Computed values

crystal  system  method  remark  result
OH-terminated amorphous SiO2 (4.1 OH nm⁻²)  reaction O-H* + Mo(PhEt)2 → O-Mo(PhEt)(PhEt·H)* (Mo(PhEt)2 = bis(ethylbenzene)molybdenum) at a full inhibitor layer of bis(dimethylamino)dimethylsilane (bound by SiMe2(NMe2)2 + H* → SiC4H12N* + C2H7N; 2.1 per nm²), less one molecule per cell,, 1.45 nm² cell  rev-vdW-DF2//r²SCAN+rVV10  not checked against measurements; a lower path may exist; a spectator ligand has slipped on or left its metal; an unconfirmed saddle; one patch of a glass that a learned potential made; the reference layer relaxed to a lower form; the slab has a lower form  transition-state energy (relative to the separated reactants) 1.76 eV; activation barrier (from the adsorbed state) 2.61 eV; shift of the transition-state energy by the inhibitor (inhibited less uninhibited surface, each at its best site) 1.81 eV
(0001) face of beta-Si3N4 bearing 6.0 fluorine atoms and 6.0 NH groups per square nanometer  etch step (*N)2SiF2 + HF(g) → (*N)SiF3 + *NH (HF breaking the Si-N back bond; once the site has reacted with 1 HF; the site also has a dative bond to *NH2), 1.50 nm² cell  rev-vdW-DF2//r²SCAN+rVV10  r2SCAN+rVV10 missed its lab check on barriers  transition-state energy (relative to the separated reactants) 0.59 eV
OH-terminated amorphous Al2O3 (7.2 OH nm⁻²)  reaction [C8H17S]* + MoO2Cl2 → Cl* + [C8H17S]MoO2Cl at a full inhibitor layer of 1-octanethiol (bound by OctSH + OH* → C8H17S* + H2O; 4.5 per nm²), less one molecule per cell,, 1.11 nm² cell  r²SCAN+rVV10  not checked against measurements; from a constrained structure, not a true saddle; one patch of a glass that a learned potential made; the slab has a lower form; the true top may be higher  transition-state energy (relative to the separated reactants) -0.53 eV; activation barrier (from the adsorbed state) 0.44 eV
amorphous HfO2  reaction Hf-O + H2 → Hf-H + H-O of one molecule with one Hf-O bond, at one 2.2 Å bond picked as typical, with the attacked Hf bonded to 8 O, and the leaving O to 3 Hf at angles of 103° and 144° to the bond  r²SCAN on r²SCAN+rVV10 geometries  barely checked against measurements; a learned potential made the glass; other bonds change too; probably about 0.2 eV too low, to judge by coupled cluster on molecules; the search is unsure in glasses with a metal; the attacked bond doesn't fully break; a higher saddle may lie on the way  transition-state energy (relative to the free gas and the empty glass) 2.76 eV
clean Ru(0001) surface  reaction Ru(tmm)(CO)3 → Ru(tmm)(CO)2* + CO* (Ru(tmm)(CO)3 = tricarbonyl(trimethylenemethane)ruthenium) at a full inhibitor layer of aniline (bound by aniline → C6H6N* + ½ H2; 1.9 per nm²), 1.57 nm² cell  optB88-vdW//r²SCAN+rVV10  not checked against measurements  transition-state energy (relative to the separated reactants) -3.06 eV; activation barrier (from the adsorbed state) 0.13 eV; shift of the transition-state energy by the inhibitor (inhibited less uninhibited surface, each at its best site) 0.09 eV; reaction energy (from the separated reactants to the adsorbed products) -3.37 eV
clean W(110) surface  reaction Hf(NMe2)4 → Hf(NMe2)3* + NMe2* (Hf(NMe2)4 = tetrakis(dimethylamido)hafnium) at a full inhibitor layer of 1,3-dimethylimidazol-2-ylidene (bound by IMe → C5H7N2* + ½ H2; 3.4 per nm²), less one molecule per cell,, 1.48 nm² cell  r²SCAN+rVV10  not checked against measurements  transition-state energy (relative to the separated reactants) 0.88 eV; activation barrier (from the adsorbed state) 1.91 eV; shift of the transition-state energy by the inhibitor (inhibited less uninhibited surface, each at its best site) 4.46 eV; reaction energy (from the separated reactants to the adsorbed products) 0.59 eV
clean Cu(111) surface  reaction Hf(OtBu)4 → C16H35HfO4* + H* (by C-H scission; Hf(OtBu)4 = tetrakis(tert-butoxo)hafnium) at a full inhibitor layer of 3-hexyne (bound by hexyne → C6H9* + ½ H2; 2.7 per nm²), 1.48 nm² cell  rev-vdW-DF2//r²SCAN+rVV10  not checked against measurements; the inhibitors move aside, over an unknown barrier  transition-state energy (relative to the separated reactants) 1.78 eV; activation barrier (from the adsorbed state) 2.68 eV; shift of the transition-state energy by the inhibitor (inhibited less uninhibited surface, each at its best site) 1.32 eV; reaction energy (from the separated reactants to the adsorbed products) 0.89 eV
TiN(100) (clean surface)  reaction [CO2]H* + RuO4 → [CO2]ORuO2(OH)* at a full inhibitor layer of HCOOH (bound by HCOOH → CHO2* + ½ H2; 5.6 per nm²), 1.78 nm² cell  rev-vdW-DF2//r²SCAN+rVV10  not checked against measurements; its electronic state is in doubt  transition-state energy (relative to the separated reactants) -0.11 eV; reaction energy (from the separated reactants to the adsorbed products) -1.93 eV